Computed values

DFT (r2SCAN) gives an O atom (bonded to 3 Ga; 2.77 Å from the defect) at an O vacancy (charge 0; the missing O was bonded to 3 Ga; nearest metals Ga at 1.4 Å, Ga at 1.6 Å, Ga at 2.3 Å, In at 3.2 Å and In at 3.7 Å) in amorphous In-Ga-O with In:Ga = 1:2 (remark: such values missed their lab check; a learned potential made the glass; includes a lasting rearrangement of the glass) a quadrupole coupling C_Q of ¹⁷O of 6.34 MHz and a field-gradient asymmetry η of 0.15.